Calculated properties

HSE06//r2SCAN+rVV10 predicts that the reaction O(surface) + Br2(g) → 2 Br(surface) + 1/2 O2(g) on initially bare MgO(100), after replacing 5.7 O per nm² by 2 Br each (1.41 nm² cell) (remark: not checked against measurements; a rebuilt layer, which a real surface needn't reach) has a cumulative average reaction energy up to this coverage, starting from zero of 0.82 eV.

HSE06//r2SCAN+rVV10 predicts that the reaction OH(surface) + 1/2 Cl2(g) → Cl(surface) + 1/2 O2(g) + 1/2 H2(g) on AlN(10-10), with one OH on each top Al and one H on each top N, after replacing 6.5 OH per nm² by Cl (0.93 nm² slab cell) (remark: not checked against measurements; the starting surface has a lower form) has a cumulative average reaction energy up to this coverage, starting from zero of 1.61 eV.